DFT results

cubic HfTiNi4 (space group #216) by optB88-vdW => density of states within about 0.4 eV of the Fermi level 1.170 states/eV per atom
CuAl2-type iron distannide, titanium-on-iron substitution (TiFe), with 25% titanium by LDA (remark: not the ground state) => density of states within about 0.4 eV of the Fermi level 0.711 states/eV per atom, spin polarisation near the Fermi level -28.29 %, net spin moment of the cell 3.306 μB, largest spin moment on one atom 1.864 μB
orthorhombic HfWSi (space group #62), aluminum-on-tungsten substitution (AlW), site fraction 1/8 by HSE06 => substitution energy 0.6 eV
rhombohedral Ti3MoC3N (space group #160) by PET-OMat-S (machine-learned potential) (remark: without LO-TO splitting) => highest zone-center phonon frequency 686 cm⁻¹
SrPb2Se3 (space group Immm) by PBEsol => mean electron effective mass 0.20 electron masses
Ru2RhCoAl4 (space group R3m), Cu substituting for Ru (8-fold site), 1 in 8 by AM05 => density of states within about 0.4 eV of the Fermi level 0.428 states/eV per atom, spin polarisation near the Fermi level -1.59 %, largest spin moment on one atom 0.137 μB
monoclinic Cd3Zn2SeTe4 (space group #8) by PET-MAD-S 1.6 (machine-learned potential) => volume 31 Å³ per atom
orthorhombic WO3 (tungstic oxide) (space group #57), sulfur-on-oxygen substitution (SO) (site 1 of 3), site fraction 1/24 by HSE06 => lattice constant a 3.868 Å, lattice constant b 7.630 Å, lattice constant c 7.619 Å, mean distance from the doped site to its 2 nearest neighbours 2.332 Å, change in volume per atom 1.252 %
triclinic K2B2Se7 (space group #2), neutral boron-on-selenium antisite defect (BSe) (site 3 of 4), 44-atom supercell, elemental reference states by PET-OMat-S (machine-learned potential) => formation energy 2.4 eV
(10-10) hexagonal Hf3Cu4Si2 surface (space group #189), 21.6-Å-thick slab by MACE-MPA-0 (machine-learned potential) => surface energy 2.1 J/m²
Ta5Ru6Pt (space group Immm), (001) surface, 19.0 Å film by HSE06 => theoretical band gap 0.0 eV
cubic ScPt7 (space group #225) by r2SCAN+rVV10 => density of states within about 0.4 eV of the Fermi level 0.890 states/eV per atom
VTaC2, film, in (100) orientation,, ≈13 Å thick, V → Nb substitution at the outermost V sites by PBEsol => density of states within about 0.2 eV of the Fermi level 0.394 states/eV per atom
monoclinic Ga2S3 (gallium sesquisulfide) (space group #8), (010) slab, 5.5-Å-thick slab by r²SCAN => theoretical band gap 1.6 eV [experimental value: bulk Ga2S3 (Cc): band gap = 3.4 eV]
monoclinic In2Al4As3Sb3 (space group #8) by HSE06 => theoretical widest gap near the Fermi level 0.997 eV, theoretical gap between filled and empty levels 0.997 eV
orthorhombic ZrPdSi (space group #62), neutral palladium-on-zirconium antisite defect (PdZr), 24-atom supercell, elemental reference states by HSE06 (remark: doubtful: it includes the strain energy of another functional's geometry) => formation energy 2.4 eV
hexagonal CdO (cadmium(II) oxide) (space group #194), (0001) slab, 4.7-Å-thick slab by LDA => ionization potential 5.7 eV
trigonal Zr3IrRhNiAl3 (space group #143), neutral aluminum vacancy defect (VAl), supercell of 27 atoms by r2SCAN+SOC => density of states within about 0.4 eV of the Fermi level 0.541 states/eV per atom
orthorhombic Ti3Pt2Si3 (space group #63) by r²SCAN => lattice constant a 3.811 Å, lattice constant b 10.07 Å, lattice constant c 12.53 Å
monoclinic Ti4RuNi3Si4 (space group #6), neutral silicon vacancy defect (VSi) (site 4 of 4), supercell of 24 atoms by PBEsol => density of states within about 0.4 eV of the Fermi level 0.796 states/eV per atom
Mo2GaC MAX phase (space group #194), silver-on-molybdenum substitution (AgMo), with 6.25% silver by r2SCAN+SOC => density of states within about 0.4 eV of the Fermi level 0.520 states/eV per atom
SrHfO3 (space group Pnma), P substituting for O (site 1 of 2), 1 in 24 by r²SCAN => net spin moment of the cell 1 μB, largest spin moment on one atom 0.478 μB
hexagonal HfN (hafnium mononitride) (space group #194), (10-10) slab, 8.1-Å-thick slab by PBEsol => surface energy 2.4 J/m²
trigonal Ga6NP5 (space group #156), neutral phosphorus vacancy defect (VP) (site 3 of 5), 48-atom supercell, elemental reference states by r²SCAN => formation energy 3.3 eV